Simulation summary

[r2SCAN-D4//ωB97X-D3(BJ)] Mo(OH)₃(g) dissociating to Mo(OH)₂(g) and OH(g) (remark: not checked against measurements): BDE at 0 K = 4.40 eV
[r2SCAN-D4//ωB97X-D3(BJ)] gas-phase dissociation Al(iPr) → Al + iPr (remark: not checked against measurements): BDE at 0 K = 2.26 eV
[ωB97M-V//ωB97X-D3(BJ)] gas-phase dissociation LaMe2(OH) → LaMe2 + OH (remark: not checked against measurements): BDE at 0 K = 5.40 eV
[B2GP-PLYP-D3(BJ)//ωB97X-D3(BJ)] gas-phase dissociation Hdmpd → CH3CCHC(CH2)CH3 + CH3, parent molecule: 2,4-dimethyl-1,3-pentadiene (remark: not checked against measurements): BDE at 0 K = 4.02 eV
[PBE0-D3(BJ)//ωB97X-D3(BJ)] the gas-phase dissociation NiCpH → NiCp + H (remark: not checked against measurements): BDE at 0 K = 2.80 eV
[ωB97M-V//ωB97X-D3(BJ)] gas-phase dissociation Et2S → CH3CH2SCH2CH2 + H, parent molecule: diethyl sulfide (remark: not checked against measurements): BDE at 0 K = 4.25 eV
[r2SCAN-D4//ωB97X-D3(BJ)] Mo(C₂H₄)(CO)(g) dissociating to Mo(CO)(g) and C₂H₄(g) (remark: not checked against measurements; a ground state's spin is unsure): BDE at 0 K = 1.71 eV
[PBE0-D3(BJ)//ωB97X-D3(BJ)] gas-phase dissociation Zr(NMe2)2 → Zr(NMe2) + NMe2 (remark: not checked against measurements; a ground state's spin is unsure): BDE at 0 K = 3.86 eV
[r2SCAN-D4//ωB97X-D3(BJ)] gas-phase dissociation SnMeF3 → SnMeF2 + F (remark: not checked against measurements): BDE at 0 K = 4.79 eV
[CCSD(T)//ωB97X-D3(BJ)] MoBr₄ + Cl channel of gas-phase MoClBr₄ dissociation (remark: not checked against measurements; some of this molecule's thresholds have a large triples correction): BDE at 0 K = 1.85 eV
[CCSD(T)//ωB97X-D3(BJ)] CBrI + Cl channel of gas-phase CClBrI dissociation (remark: not checked against measurements): BDE at 0 K = 2.93 eV
[r2SCAN-D4//ωB97X-D3(BJ)] gas-phase dissociation ZrF4(OMe2) → ZrF4 + Me2O (remark: not checked against measurements): BDE at 0 K = 0.84 eV
[B2GP-PLYP-D3(BJ)//ωB97X-D3(BJ)] gas-phase dissociation Si(OMe)3 → Si(OMe)2 + OCH3 (remark: not checked against measurements): BDE at 0 K = 2.84 eV
[PBE0-D3(BJ)//ωB97X-D3(BJ)] LaBr₂(NH₂)(g) dissociating to LaBr₂(g) and NH₂(g) (remark: not checked against measurements): BDE at 0 K = 4.13 eV
[ωB97M-V//ωB97X-D3(BJ)] gas-phase dissociation SiH3(iBu) → SiH3 + iBu (remark: not checked against measurements): BDE at 0 K = 3.66 eV
[B2GP-PLYP-D3(BJ)//ωB97X-D3(BJ)] SiH₂(CF₃) + H channel of gas-phase SiH₃(CF₃) dissociation (remark: not checked against measurements): BDE at 0 K = 3.87 eV
[CCSD(T)//ωB97X-D3(BJ)] gas-phase dissociation Si(OH)3(OMe) → Si(OH)2(OMe) + OH (remark: not checked against measurements): BDE at 0 K = 5.93 eV
[B2GP-PLYP-D3(BJ)//ωB97X-D3(BJ)] CuBr + Cl channel of gas-phase CuClBr dissociation (remark: not checked against measurements; the double hybrid and the other functionals disagree): BDE at 0 K = 1.79 eV
[ωB97M-V//ωB97X-D3(BJ)] the gas-phase dissociation BCl2(NEtMe) → BCl2 + NEtMe (remark: not checked against measurements): BDE at 0 K = 5.40 eV
[ωB97M-V//ωB97X-D3(BJ)] gas-phase dissociation Ti(MeCp)Br3 → TiBr3 + MeCp (remark: not checked against measurements): BDE at 0 K = 3.03 eV
[CCSD(T)//ωB97X-D3(BJ)] gas-phase dissociation ZrMeCl2 → ZrMeCl + Cl (remark: not checked against measurements; a ground state's spin is unsure): BDE at 0 K = 5.43 eV
[CCSD(T)//ωB97X-D3(BJ)] gas-phase dissociation Nb(NtBu)H3 → NbH3 + NtBu (remark: not checked against measurements; a large triples correction; a structure keeps a stray imaginary mode): BDE at 0 K = 6.34 eV
[B2GP-PLYP-D3(BJ)//ωB97X-D3(BJ)] gas-phase dissociation InMeEt → InEt + CH3 (remark: not checked against measurements): BDE at 0 K = 1.05 eV
[r2SCAN-D4//ωB97X-D3(BJ)] gas-phase dissociation Y(iPr-fmd)2 → Y(iPr-fmd) + iPr-fmd, iPr-fmd: N,N'-diisopropylformamidinato (remark: not checked against measurements): BDE at 0 K = 4.84 eV
[PBE0-D3(BJ)//ωB97X-D3(BJ)] W(C₂H₄)(CO)₅(g) dissociating to W(CO)₅(g) and C₂H₄(g) (remark: not checked against measurements): BDE at 0 K = 1.46 eV
[ωB97M-V//ωB97X-D3(BJ)] Hf(OH)₂ + Cl channel of gas-phase HfCl(OH)₂ dissociation (remark: not checked against measurements): BDE at 0 K = 5.03 eV
[r2SCAN-D4//ωB97X-D3(BJ)] gas-phase dissociation GaMe2(OiPr) → GaMe(OiPr) + CH3 (remark: not checked against measurements): BDE at 0 K = 2.92 eV
[B2GP-PLYP-D3(BJ)//ωB97X-D3(BJ)] gas-phase dissociation AlMe(NiPr2) → AlMe + NiPr2 (remark: not checked against measurements): BDE at 0 K = 2.37 eV
[B2GP-PLYP-D3(BJ)//ωB97X-D3(BJ)] the gas-phase dissociation SeMe(vinyl) → Se(vinyl) + CH3 (remark: not checked against measurements): BDE at 0 K = 2.55 eV
[ωB97M-V//ωB97X-D3(BJ)] gas-phase dissociation SiH2Et → SiH2 + C2H5 (remark: not checked against measurements): BDE at 0 K = 2.48 eV
[ωB97M-V//ωB97X-D3(BJ)] gas-phase dissociation Ta(O)Me3 → Ta(O)Me2 + CH3 (remark: not checked against measurements): BDE at 0 K = 3.52 eV
[PBE0-D3(BJ)//ωB97X-D3(BJ)] the gas-phase dissociation RuI4 → RuI3 + I (remark: not checked against measurements; includes a large, rough spin-orbit shift): BDE at 0 K = 1.74 eV